Computed values

According to r2SCAN+rVV10 with HSE06 band edges, VH2(110) [Fm-3m]/ZnAl2Te4(001) [I-4] (remark: this method failed a lab check: a barrier's change between two metals on one substrate) has an electron barrier of 1.09 eV and a hole barrier of 1.10 eV.

According to r2SCAN+rVV10, BaF2(110) [Fm-3m] grown on Ba4Ta2O9(0001) [P6_3/m] has a work of separation of 0.780 J/m², a shortest distance across of 2.53 Å and an interface dipole of 0.925 eV.

According to a dielectric-dependent hybrid with spin–orbit coupling, the KTaO3–BiAl0.5Sc0.5O3 heterointerface, strained to GdScO3 (001) (remark: this method failed a lab check: barrier for electrons) has an electron barrier from the first layer into the second of 0.120 eV.

According to r2SCAN+rVV10, KLaO2(0001) [R-3m] grown on RbYS2(10-14) [R-3m] has a work of separation of 0.285 J/m², a shortest distance across of 2.77 Å and an interface dipole of -1.21 eV.

According to r2SCAN+rVV10 with HSE06 band edges, an Ag2SeO4(011) [Fddd]/CuInSe2(110) [I-42d] junction has a valence offset (film less substrate) of -1.32 eV and a conduction offset (film less substrate) of -0.0287 eV.

At the r2SCAN level, the (103) surface plane of ordered Hf0.875Zr0.125O2 (space group I-4m2, tetragonal) shows a surface energy of 1.59 J/m².

At the r2SCAN+rVV10 level, 4H SiC(0001)A grown on HfS2(0001) [P-3m1] shows a work of separation of 1.17 J/m², a shortest distance across of 1.73 Å and an interface dipole of -0.406 eV.

According to r2SCAN+rVV10 with HSE06 band edges, a CaF2(110) [Fm-3m]/BiO2(100) [C2/c] junction, coincidence cell 3 has a valence offset (film less substrate) of -2.42 eV and a conduction offset (film less substrate) of 4.77 eV.